Computed values

Calculations on the complex formed by an Y vacancy and a N-for-O substitution ($\mathrm{V_{Y}}$–$\mathrm{N_{O}}$) in cubic Y$_2$O$_3$ (charge 0, spin 1, on the Y site with 6 O at a mean 2.28 Å, about C1 symmetry, nucleus: Y with 6 O at 2.18 to 2.63 Å, 3.42 Å from the atom with the most spin, mean of 2 alike) with HSE06 (remark: the isotropic part lacks core polarization) yield an isotropic hyperfine constant a of yttrium-89 of -3.25 MHz and an A$_{dip}$(⁸⁹Y) (A∥ = A$_{iso}$ + 2A_dip) of -0.53 MHz.